Computed values

Formula, Space group, Method, Density of states at the Fermi level [per eV per atom]
Ti10Si7, #162, r²SCAN, 0.46
BaPdPt2, #166, r²SCAN, 0.64
V2MnCo3Ga2, #224, r²SCAN, 0.27
Mg3Co4Si4, #217, r²SCAN, 0.41
HfMnRuRh, #216, r²SCAN, 0.54
Co6Ge2Si, Amm2, r²SCAN, 0.44
Ca3Cu2Ag4, C2/m, r²SCAN, 0.35
Pd6Cu2Si, #136, r²SCAN, 0.30
Ti4Ru5Al, #123, r²SCAN, 0.22
ScCr2B2, #139, r²SCAN, 0.21
MgZnAl4, Cmc21, r²SCAN, 0.35
SrRuZn3, C2/m, r²SCAN, 0.22
Y6GeSb3Se2, #12, r²SCAN+rVV10, 0.19
Sr2Ir2Al, #15, r²SCAN, 0.41
Pt2ZnAl2, #127, r²SCAN, 0.23
GaZrS, P4/nmm, r²SCAN, 0.40
Ba3Ga2Al3, Cmcm, r²SCAN, 0.43
Sr2Cu2Zn3, #12, r²SCAN, 0.50
Zr2CuIn3, Cm, r²SCAN, 0.27
La3Pd2In3, #189, r²SCAN, 0.71
TiFeSi2, #71, r²SCAN, 0.43
Ru2TiSi, #123, r²SCAN, 0.041
Sr2Pt4Al3Ge, #115, r²SCAN, 0.45
CuSc6Se5, #12, r²SCAN, 0.28
Sr2Zn2In3, #63, r²SCAN, 0.53
Ta3PdAg, #107, r²SCAN, 0.53
Mn2Pd4GaSb, #166, r²SCAN, 0.38
BaGeN, C2/m, r²SCAN, 0.13
SrSn5Te7, #63, r²SCAN+rVV10, 0.48
Sc4Nb2Sn3C3, #15, r²SCAN, 0.37
TiNi4Al3, #123, r²SCAN, 0.53
Sc2Ni2Pt, #127, r²SCAN, 0.60